When AlPt4Ge3 [#8] is calculated with r2SCAN meta-GGA, the formation energy is -0.51 eV per atom.